| Formula | Symmetry | Case | Functional | Remark | Result | experimental value |
|---|---|---|---|---|---|---|
| tetragonal Ti4WRu3(110) surface | P4/mmm | d_slab = 10.8 Å | r2SCAN | - | average DOS within approximately ±0.2 eV of the Fermi level 0.843 states/eV per atom | - |
| triclinic Ba3Zn3Ga | P-1 | K_Ba (7-fold site), 1/12 substitution | r2SCAN | - | lattice parameter along the a axis 5.139 Å; b 6.215 Å; lattice parameter c 15.11 Å; mean dopant-site bond length (CN = 7) 3.621 Å; atomic volume change ΔΩ/Ω0 -0.092 % | - |
| orthorhombic Cd8S5SeTe2 | Pmm2 | - | optB88-vdW | - | calculated widest gap in the density of states around EF 0.551 eV; calculated E_gap (HOMO-LUMO) 0.551 eV | - |
| 2H-ZnS | - | vanadium at the zinc position, 1/24 substitution | r2SCAN+D3(BJ) | - | cell spin magnetic moment 3 μB; largest on-site spin moment 2.394 μB | - |
| rhombohedral Pd2NiAu(11-20) surface | R-3m | d_slab = 6.9 Å | HSE12s | - | work function 4.61 eV | - |
| Sr2Pt4AlGe3 | P-4m2 | neutral Pt vacancy (site 1 of 3), 30-atom cell, from the pure elements | PET-MAD-S 1.6 (machine-learned potential) | - | E_f 1.30 eV | - |
| monoclinic Ba3Ca | C2/m | Hf_Ca, 1/8 substitution | vdW-DF2 | doubtful: it includes the strain energy of another functional's geometry | substitution energy 2.29 eV | - |
| cubic AuBiTe | P2_13 | - | r2SCAN | - | lattice parameter along the a axis 6.965 Å; density ρ 10.49 g cm⁻³; average nearest-neighbor distance ⟨dNN⟩ 2.890 Å; minimum nearest-neighbour distance 2.889 Å | - |
| rhombohedral SrTiO3(11-20) surface | R-3 | d_slab = 5.4 Å | HISS | - | calculated direct gap Eg,dir 5.972 eV | bulk SrTiO3 (cubic perovskite): smallest direct gap 3.75 eV (Γ-Γ) |
| orthorhombic RuCo4Ni3 | Pmmm | neutral Co_Ru, 32-atom simulation cell | PBEsol | - | average outward displacement of the defect's nearest neighbors -0.029 Å; greatest distance moved by any host atom 0.037 Å | - |
| trigonal Ca3ScTi2O9 | P-3m1 | - | r2SCAN | - | enthalpy of formation -3.23 eV/atom | - |
| orthorhombic PdPt3Ge2 | Pmc2_1 | - | optB88-vdW | - | average DOS within approximately ±0.4 eV of the Fermi level 0.208 states/eV per atom | - |
| orthorhombic Ba4Se3Te | Pmmm | - | MACE-MPA-0 (machine-learned potential) | - | compression modulus 36 GPa | - |
| monoclinic TaW3S7Se | Cm | neutral W_i, 24-atom simulation cell | SG4 | doubtful: the average over energy may be far from the value at the Fermi level itself, and can even change the other way | average DOS within approximately ±0.4 eV of the Fermi level 0.204 states/eV per atom | - |
| tetragonal Sc2ZrCo3 | P4/mmm | - | optPBE-vdW | - | average DOS within approximately ±0.4 eV of the Fermi level 0.615 states/eV per atom; degree of spin polarisation around EF 18.14 %; largest on-site spin moment 0.704 μB | - |
| orthorhombic PuCoC2 | Amm2 | - | PBEsol | - | calculated Eg 0.00 eV | - |
| monoclinic CsRbSb2S4(100) surface | C2 | d_slab = 11.8 Å | PBEsol | - | ionization energy 4.66 eV | - |
| rhombohedral BiAlO3 | R3c | Pd substituting for Al, 1 in 8 | PBEsol | doubtful | calculated widest gap in the density of states around EF 1.170 eV | - |
| monoclinic BeAs2 | P2_1/c | neutral As_i, As-rich limit, 48-atom supercell | r2SCAN | - | E_f 2.68 eV | - |
| CaNiAl | - | film with its surfaces parallel to the (010) planes, thickness ≈ 8 Å, indices referred to the ordered cell, Co substituted for the outermost Ni | HSE06 | - | calculated Eg 0.00 eV | - |
| orthorhombic AgCu6(100) surface | Immm | d_slab = 5.3 Å | HISS | - | work function 4.26 eV | - |
| tetragonal TiNbCN(110) surface | I4_1md | d_slab = 9.2 Å | BEEF-vdW | - | work function 3.73 eV | - |
| monoclinic Ba3SrCu2Si4O14 | Cm | - | HSE06 | - | G_Hill 44.21 GPa; E_Hill 114.3 GPa; largest on-site spin moment 0.783 μB; E_mix (ref. Ba2CuSi2O7 and Sr2CuSi2O7, both P-421m) -0.043 meV/atom; VRH Poisson's ratio 0.292; longitudinal sound speed in the polycrystalline material 5.810 km/s | - |
| tetragonal Sr4Ir4Ga2SiGe | I4mm | - | PET-OMat-S (machine-learned potential) | - | polycrystalline shear wave velocity 2.013 km/s; θD^el 229.7 K | - |